Formula	Symmetry	System	Functional	Result	measured
ordered Hf0.5Ti0.5O2	C2/m	+3% isotropic strain within the (010) plane	PBE	a 11.32 Å; unit cell dimension b 3.855 Å; c-axis lattice parameter 7.955 Å; density 5.931 g/cm³; average nearest-neighbour interatomic distance 1.983 Å; first-shell O bond distance (max.) 2.197 Å	unstrained Hf0.5Ti0.5O2 (Pbcn): density 7.21 g/cm³
LaPIn2O6	P-3m1	-	PBEsol	formation energy per atom -1.7 eV/atom	-
MgSnO2	P4mm	at 6 GPa	PBE+D3	mean atomic volume 15 Å^3/atom	-
WO3	Pm-3m	-	r2SCAN	bulk modulus K 258 GPa	WO3 (P21/c): bulk modulus 27 GPa
CuAu-I-type MnPd	-	-	SCAN	density of states within about 0.4 eV of the Fermi energy 0.338 states/eV per atom; maximum local spin moment 4.123 Bohr magnetons	MnPd (CuAuI type, P4/mmm): ordered moment 4.4 μB (for Mn, 298 K, neutron diffraction)
Fe4Co3Ni	Cmmm	+1.5% uniaxial deformation along [010]	PBE	mean atomic volume 12 Å^3/atom	-
BaSrZrTiO6	F-43m	+1% biaxial strain in the (001) plane	PBE	mean atomic volume 14 Å^3/atom	-
LiPd	Pm-3m	lattice parameters set to MgPd values	PBE	bulk modulus K 25 GPa	-